Computed values

With scalar-relativistic LDA, we obtain for a pair of neutral Kr atoms in vacuum (lowest electronic state found, head-on collision, by centre-of-mass energy) (remark: the same calculation in r2SCAN missed its lab check on noble gases' repulsion below 80 eV) a r_min(E = 1000 eV) of 0.623 angstrom and a r_min(E = 3000 eV) of 0.4383 angstrom.
Calculations on the reaction MoH2Cp2(g) + 2 SiH3N(CH3)2(g) → MoSi2(s) + 2 CH3NCH2(g) + 5 C2H2(g) + 5 H2(g) with RPBE//rev-vdW-DF2 (remark: this method missed its lab check, putting depositions too far uphill) yield an electronic reaction energy ΔEr of 10.54 eV, a ΔG_rxn (200 °C, each gas at 1 bar) of 3.41 eV, a ΔG_rxn (300 °C, each gas at 1 bar) of 2.13 eV and a ΔG_rxn (400 °C, each gas at 1 bar) of 0.82 eV.
Calculations on O_i in amorphous InGaZnO4 (at a site where it rests at charge 0 as a peroxide ion, with O bonded to In at 2.22 Å, and O bonded to Ga at 1.92 Å, Ga at 2.08 Å, In at 2.39 Å) with DD-PBE0 (remark: a learned potential made the glass; not checked against measurements, and a related check on crystals missed; a single hole may be bound too weakly; one site in one model; includes a lasting rearrangement of the glass) yield a correlation energy U including structural relaxation of -0.25 eV.
Calculations on amorphous indium gallium oxide (In:Ga = 1:2 in atomic ratio) with interstitial hydrogen (Fermi level at the conduction band minimum, against ½H2) with HSE06 hybrid DFT (remark: a learned potential made the glass; not checked against measurements) yield a sample-to-sample standard deviation of the lowest-energy-site formation energy, charge state +1 of 0.13 eV and a sample-to-sample standard deviation of the defect formation energy at the lowest-energy site (q = -1, only hydride configurations counted at q = -1) of 0.11 eV.
With DD-PBE0 on HSE06 geometries, we obtain for a manganese dopant on a silicon site in 4H-carborundum (4H polytype, charge -1, spin 2, on the quasi-cubic site of Si, about Cs symmetry, nucleus: Mn with 4 C at 2.01 to 2.04 Å, part of the defect and with the most spin) (remark: transition-metal guests' couplings missed their lab check; the orbital term is left out, and may be large) an isotropic ⁵⁵Mn HFC a_iso of -70.6 MHz and a uniaxial hyperfine parameter b of manganese-55 (defined by A∥ = a + 2b) of -19.1 MHz.
Calculations on the reaction CH3NH2* → CH2NH2* + H* on Si-terminated NbSi2(10-12) with harmonic transition-state theory on r2SCAN+rVV10//rev-vdW-DF2 (remark: the same calculation in rev-vdW-DF2 missed its lab check on barriers) yield a log10 of the reverse rate constant in s⁻¹ at 300 °C, per site at unit coverages of -2.1 and a reactive sticking coefficient at 300 °C (log10) of -6.1.
With CCSD(T)//PBE0-D3(BJ), we obtain for the gas-phase reaction BF3(NCMe) → BF3 + MeCN (NCMe: acetonitrile) a bond dissociation energy at 298 K (as an enthalpy) of 26.2 kJ/mol.
Calculations on a single F adatom on monolayer WSe2 with HSE06//r2SCAN+rVV10 (remark: the same calculation in r2SCAN+rVV10 missed its lab check on barriers) yield a lowest hopping diffusion barrier of 0.397 eV.
Calculations on Ir on Si's site in alpha-quartz SiO2 in P3221 (charge +2, spin 1/2, about C2 symmetry, nucleus: O with 1 Si at 1.74 Å and 1 Ir at 1.80 Å, 1.8 Å from the atom with the most spin, mean of 2 alike) with HSE06 hybrid DFT yield a ¹⁷O A-tensor eigenvalue of smallest magnitude of 9.87 MHz, an intermediate-magnitude principal value of the ¹⁷O hyperfine tensor of 20.6 MHz, a ¹⁷O HFC principal value Aii (greatest in magnitude) of -65.6 MHz and a core-polarization contribution to the ¹⁷O isotropic hyperfine coupling constant of 17.8 MHz.
Calculations on a pair of neutral Na and Os atoms in vacuum (lowest electronic state found, relative to the separate atoms) with scalar-relativistic Hartree-Fock (remark: not checked against measurements) yield a two-body interaction energy at 0.25 Å separation of 7970.0 eV, a two-body interaction energy at 0.3 Å separation of 5075.7 eV, a two-body interaction energy at 0.35 Å separation of 3389.0 eV, a two-body interaction energy at 0.4 Å separation of 2358.7 eV, a two-body interaction energy at 0.45 Å separation of 1689.0 eV and a two-body interaction energy at 0.5 Å separation of 1227.3 eV.
Calculations on a surface Cu atom (bonded to 9 Cu, and to Ga of the adsorbate; level with the adsorbate-free surface's top heavy atom; one of 3 alike) beside reacted GaCl3 (split into ClGa (on Cu) and 2 × Cl (on Cu)) on bare Cu(111) (coverage 1.14 per nm²) with r2SCAN ΔSCF on r2SCAN+rVV10 geometries (remark: its lab check passed, but had no case like this; other products may be lower) yield a Cu 2p3/2 BE (vs. EF, one-point calibration to experiment) of 932.96 eV, a ΔEB(Cu 2p3/2) relative to the substrate line of 0.15 eV, a Cu 2p3/2 CLS in the initial-state approximation, relative to the substrate peak of 0.14 eV and a Cu 2p3/2 XPS shift due to final-state effects, measured from the substrate's own peak of 0.01 eV.
With DFT-LDA, we obtain for ZrO2:Sc,V (9.38 and 9.38 cat%, respectively) in the monoclinic P21/c phase (stress-free, one quasi-random Zr26Sc3V3O64 cell) an average clamped static dielectric constant of 23.5, a minimum principal static dielectric constant (clamped, constant strain) of 18.3, a median principal value of the static relative permittivity tensor, constant strain of 25.3 and a largest principal static relative permittivity ε^S of 26.8.
With rev-vdW-DF2, we obtain for Ti(CH3)2Cl2 adsorbed on Al-terminated γ-TiAl(110) a minimum Ti(ads)-Ti(surf) bond distance of 2.71 angstrom, a shortest Ti-Al distance (adsorbate Ti, surface Al) of 2.73 angstrom, a shortest C-Al distance (adsorbate C, surface Al) of 2.15 angstrom, a shortest Cl-Al distance (adsorbate Cl, surface Al) of 2.37 angstrom, a Ti–C bond length in the adsorbate of 2.34 angstrom and a Ti–Cl bond length in the adsorbate of 2.46 angstrom.
Calculations on an O atom (bonded to 3 Ga; 2.85 Å from the defect) at an O vacancy (charge 0; the missing O was bonded to 1 Ga and 2 Zn; nearest metals Ga at 1.4 Å, Zn at 1.6 Å, Zn at 2.2 Å, Ga at 3.1 Å and Ga at 3.5 Å) in amorphous Ga-Zn oxide (Ga:Zn = 1:1) with HSE06 on r2SCAN geometries (remark: such values missed their lab check; a learned potential made the glass) yield an electric quadrupole coupling constant C_Q of the O-17 nucleus of -2.87 MHz.
With r2SCAN on r2SCAN+rVV10 geometries, we obtain for a surface Ti atom (bonded to 5 O, and to N of the adsorbate; 1.5 Å below the adsorbate-free surface's top heavy atom) beside intact adsorbed SiMe3(NMe2) on OH-terminated anatase TiO2(001) (4.7 terminal OH nm⁻²) (coverage 0.78 per nm²) (remark: the real surface's full reconstruction is left out; at best metastable, as a reacted form is lower) a ground-state q_Bader(Ti) of 2.31 e and a Bader charge of Ti with the core hole (hole charge included) of 2.09 e.
With r2SCAN+rVV10, we obtain for Ru5 cluster on Mo(110) (lowest flat-lying form) a minimum intra-cluster Ru-Ru bond length of 2.80 angstrom, a min. distance to a surface molybdenum atom of 2.35 angstrom, a net atomic charge summed over the cluster, Bader method of -2.71 e, a cluster-projected net spin moment, Hirshfeld scheme of 0.0 μB and a cluster adhesion energy referenced to the unrelaxed gas-phase cluster in its supported shape (positive means bound) of 25.72 eV.
With ωB97M-V//r2SCAN+rVV10, we obtain for HexSH adsorbed on Si(100)-(2×1), with one Cl on each dimer atom (coverage 0.85 per nm², intact) (remark: not checked against measurements) an adsorption energy (negative if bound) of -0.51 eV.
With rev-vdW-DF2, we obtain for SiCl4 adsorbed on Si-terminated NiSi2(111) precovered with 2.6 Me-amd per nm² (1.54 nm² cell, Me-amd: N,N'-dimethylacetamidinate) a net charge of the adsorbed species by Bader analysis of -0.14 e, an adsorption-induced work function change of 0.37 eV and a top harmonic vibrational frequency of the adsorbed species of 584 1/cm.
Calculations on the carbon-germanium pair (C_O–Ge_Ga) in β-gallia in C2/m, No. 12 (charge +1, on the O site with 3 Ga at 1.84 to 1.94 Å and the Ga site with 4 O at 1.84 to 1.87 Å) with r2SCAN meta-GGA yield a net atomic charge from Bader analysis for one O atom 2.9 Å from the center of the defect of -1.30 e, a net atomic charge from Bader analysis for one O atom 3.0 Å from the center of the defect of -1.30 e, a Bader charge of one Ga atom 3.1 Å from the defect center (lower value of the 2 types at that distance) of 1.89 e, a Bader charge on a single Ga atom at 3.1 Å from the defect centre, the higher of 2 distinct values there of 1.97 e, a net atomic charge from Bader analysis for one O atom 3.1 Å from the center of the defect of -1.30 e and a net atomic charge from Bader analysis for one O atom 3.7 Å from the center of the defect of -1.30 e.
With PBE0-D3(BJ)//ωB97X-D3(BJ), we obtain for gaseous FeH(CO)3 (name: tricarbonylhydridoiron) (remark: not checked against measurements; a ground state's spin is unsure) an anion VDE of 2.83 eV.
Calculations on Si(SiH3)(SnH3)(OH)-H + OH⁻ (aqueous Si-H cleavage, SiGeSn cluster model) (3 further explicit waters, etchant at 1 mol/L, associative path) with LC-ωPBE-D3(BJ)/SMD//B3LYP-D4 (remark: this method missed its lab check) yield a relative Gibbs energy of the pre-reactive complex (25 °C, separated reactants as zero) of -13.0 kJ/mol, an activation free energy from the separated reactants to the first transition state (Si–O bond formation) at 25 °C of 40.8 kJ/mol, a free-energy difference at 25 °C (first intermediate, an adduct, minus separated reactants) of 22.3 kJ/mol, a Gibbs free energy of TS2 (Si–H bond cleavage) relative to the separated reactants at 25 °C of 46.8 kJ/mol, a relative Gibbs energy ΔG of INT2 (bond cleaved, incoming group bound to the central atom, 25 °C, separated reactants as zero) of 28.2 kJ/mol and a relative free energy of the product complex (PC) at 25 °C, with the sum of the isolated reactants set to zero of -74.4 kJ/mol.
Calculations on the reaction O-H* + butanal → O-(butanal·H)* on amorphous HfO2 with 6.7 OH/nm² (1.19 nm² cell, gas at 10 Pa) with transition-state theory on optB88-vdW//r2SCAN+rVV10 (remark: r2SCAN+rVV10 missed its lab check on sticking probabilities; includes a surface proton's move; one patch of a glass that a learned potential made; other bonds change too; the product can fall back, so it assumes a further step that takes 1 s; with estimated vibrations) yield a lg(r_net / s⁻¹) per site, competing pathways excluded, T = 150 °C of -7.6, a lg(r_net / s⁻¹) per site, competing pathways excluded, T = 250 °C of -8.5, a lg(r_net / s⁻¹) per site, competing pathways excluded, T = 350 °C of -9.3 and a lg(r_net / s⁻¹) per site, competing pathways excluded, T = 450 °C of -9.9.
Calculations on a gallium–phosphorus divacancy (V_Ga–V_P) in cubic gallium(III) phosphide (charge +2, spin 1, about Cs symmetry, nucleus: P with 4 Ga at 2.36 to 2.37 Å, 3.87 Å from the atom with the most spin) with PBEsol on HSE06 geometries (remark: the isotropic part lacks core polarization; in a test radical the isotropic part was over 25% off the all-electron value) yield an isotropic component of the phosphorus-31 hyperfine tensor of 15.8 MHz and a dipolar ³¹P hyperfine coupling T (A∥ = A_iso + 2T) of 7.96 MHz.
With r2SCAN+rVV10, we obtain for polar orthorhombic (Pca21) ZrO2 with La on 6.25% of the cation sites and compensating vacancies on 1.56% of the O sites ((111) film at -1% biaxial strain, one quasi-random Zr30La2O63 cell) (remark: not checked against measurements) an average clamped static dielectric constant of 25.5, a static relative permittivity εr along the film normal at constant strain of 26.5, a ⟨ε∞⟩ of 5.01, a long-axis (a) static dielectric constant, strain-clamped of 22.1, a static dielectric constant along b at fixed strain of 26.3 and a static relative permittivity εr along the polar c-axis at constant strain of 28.2.
With transition-state theory on rev-vdW-DF2//r2SCAN+rVV10, we obtain for the reaction Mo(PhEt)2 → C16H19Mo* + H* (by C-H scission; Mo(PhEt)2 = bis(ethylbenzene)molybdenum) at a full inhibitor layer of (dimethylamino)trimethylsilane (bound by SiMe3(NMe2) → SiC5H14N* + ½ H2; 2.0 per nm²) on clean W(110) (1.48 nm² cell, gas at 10 Pa) (remark: not checked against measurements; a structure isn't fully relaxed; an unconfirmed saddle; assumes that the H is carried off; other bonds change too; the inhibitors move aside, over an unknown barrier; with estimated vibrations) a lg(r_net / s⁻¹) per site, competing pathways excluded, T = 150 °C of -11.4, a lg(r_net / s⁻¹) per site, competing pathways excluded, T = 250 °C of -9.8 and a lg(r_net / s⁻¹) per site, competing pathways excluded, T = 350 °C of -8.7.
With r2SCAN meta-GGA, we obtain for a •N≡Ga3 center near the Si3N4 interface with polar GaN surfaces (1.0 Å into the GaN from interface 2, the N face, (000-1), of GaN against Si3N4, total charge +1, reaction: N-H + H on an anion → bare N + H2) (remark: one path at one site in one model; the bonds that change differ from those named; the end was held apart, and is no minimum; the path dips below its start; a lower spin state wasn't relaxed; not checked against measurements) an energy change of the reaction (products minus reactants) of 4.08 eV.
With r2SCAN meta-GGA, we obtain for an O atom (neighbours Zn at 1.90 Å (which has 3 O), Zn at 1.95 Å (4 O), In at 2.14 Å (6 O); 2.79 Å from the defect) at an O vacancy (charge +1; the missing O was bonded to 1 In and 3 Zn; nearest metals Zn at 1.7 Å, Zn at 1.7 Å, Zn at 1.9 Å, In at 2.4 Å and Ga at 3.6 Å) in a-InGaZnO (In:Ga:Zn = 1:1:4) (remark: a learned potential made the glass; this form is never the stable one in HSE06) a local s spin magnetization inside the PAW sphere of 0.008 electrons and a p-electron spin moment of the atom within its PAW sphere of 0.075 electrons.
Calculations on magnesium diffusing interstitially in zircon-type hafnium orthosilicate (path: the lowest for long-range travel along one line, charge +2) with HSE06 hybrid DFT (remark: not checked against measurements) yield a migration energy barrier of 0.32 eV, an activation volume for migration (positive when the barrier increases with pressure) of 1.4 Å^3, a biaxial strain sensitivity of the activation energy for migration, (001) plane, tension positive of -56 meV/% and a dE_m/dε (uniaxial stress ∥ [100], tensile ε > 0) of -27 meV/%.
With optB88-vdW//rev-vdW-DF2, we obtain for CH3CH2CH2CH(ads) → CH3CH2CH2C(ads) + H(ads) on Al3Sc(111) with mixed Al/Sc termination (remark: the same calculation in rev-vdW-DF2 missed its lab check) an activation barrier relative to the adsorbed reactant of 1.22 eV.
With r2SCAN+rVV10, we obtain for one triplet O2 molecule in amorphous SiOCN with 11% H (modelled as Si40O40N18C10H14) (at one cell's lowest site, centred 2.8 Å from the nearest atom of the undisturbed glass, closest contact O to H 2.66 Å) (remark: not checked against measurements; the glass is a bond-switching model; the search can miss sites where the gas takes an electron or reacts) an incorporation energy relative to the isolated gas species (negative if bound) of -0.31 eV and a ZPE term in the dissolution energy of 0.02 eV.
Calculations on a Si atom (bonded to 1 O at 1.67 Å, 1 H at 1.73 Å, 1 N at 1.75 Å and 2 Si at 2.36 to 2.41 Å; bonded to the added H; 0.8 Å into the Si from the interface) at interstitial H (charge -1; 1.9 Å into the Si from the interface) in a stack of Si4O5N2/Si(001) interface with HSE06 hybrid DFT (remark: one small model of the interface) yield a net charge on Si from ground-state IAO population analysis of 0.91 e.
With HSEsol, we obtain for an aluminum dopant on a tin site in tetragonal rutile stannic oxide (in its lowest form at each charge) (remark: the supercell may bias an open shell's anisotropy; not checked against measurements) a lowest principal value of the defect elastic dipole, q = +1, Fermi energy at the valence-band maximum (expansion positive) of -9.8 eV, a P2 (principal elastic dipole components ordered P1 ≤ P2 ≤ P3, positive = expansive), q = +1, EF = E_VBM of -7.4 eV and a largest elastic dipole eigenvalue at charge +1, Fermi energy at the valence-band maximum (positive if the lattice expands) of -6.1 eV.